First-principles data

## interstitial N at the coincidence interface of tetragonal MoSi2(110) with N-terminated wurtzite AlN(000-1), 1 solute per 0.71 nm², 4:9 surface unit cell match, twist angle 0.1°, AlN strain -2.8% and -3.1%
PBEsol results
remark: the same calculation in r2SCAN missed its lab check; an idealized interface, with no sites tried inside the AlN; on the faces it's nearly two separate defects; may depend strongly on the coverage; the conductor would break within itself first; the fracture surfaces are metastable
Rice-Wang ΔW_sep per solute, solute retained on the cleaved MoSi2 surface (< 0 embrittling): -1.01 eV

## Ti substituting for Si at the coincidence interface of tetragonal MoSi2(110) with Ti-terminated TiN(111), 1 solute per 0.71 nm², 4:9 surface unit cell match, twist angle 0.1°, TiN strain 0.9% and 0.6%
PBEsol results
remark: the same calculation in r2SCAN missed its lab check; an idealized interface, with no sites tried inside the TiN; the conductor would break within itself first
Rice-Wang ΔW_sep per solute, solute retained on the cleaved TiN surface (< 0 embrittling): 2.03 eV

## sulfur impurity at the (20-21)[1-210] symmetric tilt boundary in hexagonal close-packed ruthenium, solute coverage of one atom per 0.72 nm²
PBEsol results
remark: only its sign in r2SCAN was checked against measurements
Rice-Wang change in cleavage work per impurity atom (negative when embrittling), impurity left in place on cleavage: -2.30 eV

## F at the coincidence interface of Ir(111) with β-Si3N4(0001), one solute atom per 1.60 nm², matched at 25:3 surface cells, rotated by 30°, Si3N4 strained by 3.2% and 3.2%
r²SCAN results
remark: this method missed its lab check; an idealized interface, with no sites tried inside the Si3N4; the fracture surfaces are metastable; may not be fully relaxed
free-surface minus interface segregation energy per solute atom (Rice-Wang, negative = embrittling), with the solute on the Ir fracture surface: 0.22 eV
segregation-induced change in ideal work of fracture per unit area, solute ending up on the Ir fracture surface: 0.02 J m⁻²

## interstitial H at the coincidence interface of Al-terminated θ-CuAl2(001) with N-terminated WC-type TaN(0001), one solute atom per 1.08 nm², matched at 3:15 surface cells, rotated by 15°, TaN strained by 0.1% and -3.7%
PBEsol results
remark: the same calculation in r2SCAN missed its lab check; an idealized interface, with no sites tried inside the TaN; the fracture surfaces are metastable; the conductor would break within itself first
Rice-Wang ΔW_sep per solute, solute retained on the cleaved CuAl2 surface (< 0 embrittling): -0.09 eV

## Mo-for-W substitution at the (114)[1-10] symmetric tilt grain boundary in WSi2 with the C11b structure, solute coverage of one atom per 0.82 nm²
r²SCAN results
remark: not checked against measurements
change in Griffith work of interfacial separation per solute atom (Rice-Wang, negative if embrittling), solute at the energetically preferred site on either fracture surface: -0.01 eV
ΔW_sep (solute at its lowest-energy fracture-surface site): 0.00 J m⁻²
free-surface segregation energy ΔE_seg^FS in WSi2, relative to the solute on a substitutional bulk site, for the most stable site on either fracture surface (negative = segregation favored): -0.06 eV

## hydrogen at the coincidence-lattice interface of copper (111) with the nitrogen-terminated (0001) face of WC-type TaN, 1 solute per 0.66 nm², 4:3 surface unit cell match, twist angle 30°, TaN strain -0.6% and -0.6%
RPBE results
remark: the same calculation in r2SCAN missed its lab check; an idealized interface, with no sites tried inside the TaN; the fracture surfaces are metastable
free-surface minus interface segregation energy per solute atom (Rice-Wang, negative = embrittling), with the solute on the Cu fracture surface: -0.06 eV

## Mg at the coincidence interface of Rh(111) with bcc Ta(110), A = 0.75 nm² per solute, coincidence lattice of 6:5 surface meshes, azimuthal rotation 19.5°, Ta strained by -0.4% and -2.4%
RPBE results
remark: the same calculation in r2SCAN missed its lab check; an idealized interface, with no sites tried inside the Ta; the conductor would break within itself first
free-surface minus interface segregation energy per solute atom (Rice-Wang, negative = embrittling), with the solute on the Ta fracture surface: 0.60 eV

## interstitial F at the RuAl(110)/Ti-terminated TiN(111) interface, 1 solute per 1.64 nm², 13:21 surface unit cell match, twist angle 11.3°, TiN strain 1.7% and -1.2%
RPBE results
remark: the same calculation in r2SCAN missed its lab check; an idealized interface, with no sites tried inside the TiN; the conductor would break within itself first
Rice-Wang ΔW_sep per solute, solute retained on the cleaved RuAl surface (< 0 embrittling): -1.48 eV

## Al at the coincidence interface of Rh(111) with two sheets of graphene, one solute atom per 0.81 nm², matched at 13:16 surface cells, rotated by 13.9°, graphene strained by -1.6% and -1.6%
rev-vdW-DF2 results
remark: the same calculation in r2SCAN missed its lab check; an idealized interface, with no sites tried inside the graphene
free-surface minus interface segregation energy per solute atom (Rice-Wang, negative = embrittling), with the solute on the Rh fracture surface: -0.04 eV

## Ta-doped Σ5 (210)[001] symmetric tilt grain boundary of bcc W, solute coverage of one atom per 0.90 nm²
PBEsol results
remark: only its sign in r2SCAN was checked against measurements
change in Griffith work of interfacial separation per solute atom (Rice-Wang, negative if embrittling), solute at the energetically preferred site on either fracture surface: -0.03 eV

## interstitial B at the coincidence interface of C54 TiSi2(001) with Si-terminated 3C-SiC(111), one solute atom in 0.59 nm², cells matched 3:7 at the surfaces, in-plane twist 10.7°, SiC strains 1.6% and 1%, abc setting ordered shortest to longest
PBEsol results
remark: the same calculation in r2SCAN missed its lab check; an idealized interface, with no sites tried inside the SiC; may depend strongly on the coverage; a lower, rearranged form isn't counted
Rice-Wang ΔW_sep per solute, solute retained on the cleaved TiSi2 surface (< 0 embrittling): -0.63 eV

## Mn on the Mo site at the coincidence interface between tetragonal MoSi2(110) and Ta-terminated TaN(0001) in the WC structure, 1 solute per 0.71 nm², 4:9 surface unit cell match, twist angle 0.1°, TaN strain 2.8% and 2.5%
r²SCAN results
remark: this method missed its lab check; an idealized interface, with no sites tried inside the TaN; the host has moments that may be an artifact; the conductor would break within itself first
Rice-Wang ΔW_sep per solute, solute retained on the cleaved TaN surface (< 0 embrittling): 1.06 eV
ΔW_sep/A, solute on the TaN fracture surface: 0.24 J m⁻²

## Ta substitutional for Al at the θ-CuAl2 (211) twin boundary, solute coverage of one atom per 0.74 nm²
r²SCAN results
remark: not checked against measurements
change in Griffith work of interfacial separation per solute atom (Rice-Wang, negative if embrittling), solute at the energetically preferred site on either fracture surface: 0.62 eV
ΔW_sep (solute at its lowest-energy fracture-surface site): 0.13 J m⁻²
free-surface segregation energy ΔE_seg^FS in CuAl2, relative to the solute on a substitutional bulk site, for the most stable site on either fracture surface (negative = segregation favored): -0.03 eV

## Si substituting for Al at the coincidence interface of IrAl(110) with Ta-terminated WC-type TaN(0001), one solute atom per 1.14 nm², matched at 9:16 surface cells, rotated by 5.9°, TaN strained by -0.4% and -4.2%
PBEsol results
remark: the same calculation in r2SCAN missed its lab check; an idealized interface, with no sites tried inside the TaN; the conductor would break within itself first
Rice-Wang ΔW_sep per solute, solute retained on the cleaved TaN surface (< 0 embrittling): 2.88 eV